DFT results

crystal & symmetry & system & theory & remark & ΔE$_{sub}$ [eV] \\
\hline
orthorhombic Ta$_{5}$Si$_{3}$ (pentatantalum trisilicide) & Fmmm & substitutional Pb on the Ta site (Pb$_\text{Ta}$) (11-fold site), sublattice concentration 1/20 & TM & doubtful: it includes the strain energy of another functional's geometry & 4.46 \\
monoclinic AsSe$_{2}$ & C2/m & substitutional Sb on the Se site (Sb$_\text{Se}$) (site 3 of 4), sublattice concentration 1/24 & rVV10 & - & 0.50 \\
β-W-type Nb$_{3}$In & - & substitutional Sc on the Nb site (Sc$_\text{Nb}$), sublattice concentration 1/24 & r²SCAN & - & -0.37 \\
Ge5Si9C2 & Pmm2 & As substituting for Ge (next to 1 C), 1 in 20 & vdW-DF-cx & doubtful: it includes the strain energy of another functional's geometry & 0.56 \\
trigonal Hf$_{6}$PtGe$_{2}$ (hafnium platinum germanide) & P31m & substitutional Ag on the Pt site (Ag$_\text{Pt}$), sublattice concentration 1/6 & mBEEF & doubtful: it includes the strain energy of another functional's geometry & 2.97 \\
WC-type niobium(III) nitride & P$\bar{6}$m2 & substitutional Ni on the Nb site (Ni$_\text{Nb}$), sublattice concentration 1/18 & MACE-MPA-0 (machine-learned potential) & - & 3.20 \\
monoclinic ordered Mg$_{0.125}$Cd$_{0.875}$Te & Cm & substitutional S on the Te site (S$_\text{Te}$) (site 3 of 8), sublattice concentration 1/24 & r²SCAN+D4+SOC & doubtful: it includes the strain energy of another functional's geometry & -0.43 \\
rhombohedral Zr$_{3}$Mo$_{3}$N$_{4}$ (zirconium molybdenum nitride) & R32 & substitutional W on the Zr site (W$_\text{Zr}$), sublattice concentration 1/12 & r²SCAN & - & 2.54 \\
monoclinic PtPd$_{3}$Te$_{8}$ (platinum palladium telluride) & C2/m & substitutional P on the Te site (P$_\text{Te}$) (site 2 of 3), sublattice concentration 1/24 & PET-OMat-S (machine-learned potential) & - & 0.74 \\
La6Ge3I5 & P-1 & Cl substituting for I (site 2 of 3), 1 in 10 & r²SCAN & - & -0.91 \\
tetragonal GeSe$_{2}$ (germanium(IV) selenide) & I$\bar{4}$2d & substitutional Pb on the Ge site (Pb$_\text{Ge}$), sublattice concentration 1/10 & GGA-PBEsol & - & 0.77 \\
Cd8Se5Te3 & Pm & P substituting for Se (site 1 of 5), 1 in 10 & GGA-PBEsol & - & 1.83 \\
tetragonal Ni$_{2}$AuIn$_{2}$ intermetallic & P4/mbm & substitutional Pb on the In site (Pb$_\text{In}$), sublattice concentration 1/12 & GGA-PBEsol & - & 0.63 \\
6R-tantalum(IV) selenide & - & substitutional P on the Se site (P$_\text{Se}$) (site 1 of 4), sublattice concentration 1/16 & r²SCAN & doubtful: it includes the strain energy of another functional's geometry & 0.85 \\
M-type GdTaO4 & C2/c & Lu substituting for Gd, 1 in 4 & MACE-MPA-0 (machine-learned potential) & - & -0.18 \\
orthorhombic Y$_{5}$Ir$_{2}$Ga intermetallic & Fmmm & substitutional Hg on the Ga site (Hg$_\text{Ga}$), sublattice concentration 1/4 & PET-MAD-S 1.6 (machine-learned potential) & - & 0.19 \\
orthorhombic ordered TaW$_{0.75}$Mo$_{0.25}$ & Pmmm & substitutional Pb on the Ta site (Pb$_\text{Ta}$) (next to 4 Mo and 4 W), sublattice concentration 1/16 & OFR2 & doubtful: it includes the strain energy of another functional's geometry & 2.50 \\
orthorhombic Zr$_{3}$CoNiSi$_{3}$ (zirconium cobalt nickel silicide) & Amm2 & substitutional Au on the Ni site (Au$_\text{Ni}$), sublattice concentration 1/6 & MACE-MPA-0 (machine-learned potential) & - & 1.18 \\
L12 Pt3Ag & Pm-3m & Rh substituting for Ag, 1 in 8 & rMS-RPBEl & doubtful: it includes the strain energy of another functional's geometry & -0.34 \\
ε-oxovanadium(V) phosphate & Cc & substitutional Si on the P site (Si$_\text{P}$), sublattice concentration 1/4 & r²SCAN & - & 1.25 \\
Au4InSb & P2/c & Ni substituting for Au (site 1 of 2), 1 in 16 & GGA-PBEsol & - & 0.20 \\
hexagonal LaNiSb (lanthanum nickel antimonide) & P6$_{3}$/mmc & substitutional Si on the Sb site (Si$_\text{Sb}$), sublattice concentration 1/8 & GGA-PBEsol & - & 0.48 \\
body-centered cubic elemental tantalum & - & substitutional Ni (Ni$_\text{Ta}$), sublattice concentration 1/32 & mBEEF & doubtful: it includes the strain energy of another functional's geometry & 0.04 \\
SiC & P3m1 & Cu substituting for Si (site 5 of 5), 1 in 35 & r²SCAN+rVV10 & - & 5.30 \\
K4Cu2SbBi & Amm2 & Sn substituting for Sb, 1 in 4 & r²SCAN & doubtful & 1.56 \\
Nb3Cu2 & I4/mmm & Hf substituting for Nb (next to 2 Cu and 12 Nb), 1 in 15 & rMS-RPBEl & doubtful: it includes the strain energy of another functional's geometry & 0.50 \\
cubic PtAg$_{3}$ intermetallic & Pm$\bar{3}$m & substitutional Zn on the Pt site (Zn$_\text{Pt}$), sublattice concentration 1/8 & r²SCAN+rVV10 & - & -0.18 \\
tetragonal Sr$_{5}$Ge$_{3}$ (strontium germanide) & I4/mcm & substitutional Sb on the Ge site (Sb$_\text{Ge}$) (9-fold site), sublattice concentration 1/12 & r²SCAN+SOC & doubtful: it includes the strain energy of another functional's geometry & -1.01 \\
Ta3Nb5P8 & Amm2 & W substituting for Nb (site 3 of 4), 1 in 10 & r²SCAN & - & 1.24 \\
brownmillerite Sr$_{2}$In$_{2}$O$_{5}$ & Ima2 & substitutional Ti on the In site (Ti$_\text{In}$) (6-fold site), sublattice concentration 1/8 & GGA-PBEsol & - & -4.32 \\
trigonal YSc$_{3}$In$_{2}$N$_{6}$ (yttrium scandium indium nitride) & P$\bar{3}$m1 & substitutional Pb on the In site (Pb$_\text{In}$), sublattice concentration 1/8 & LDA & doubtful: it includes the strain energy of another functional's geometry & 2.21 \\
cubic IrO$_{2}$ (iridium(IV) oxide) & Pa$\bar{3}$ & substitutional P on the O site (P$_\text{O}$), sublattice concentration 1/16 & LDA & doubtful: it includes the strain energy of another functional's geometry & 2.35 \\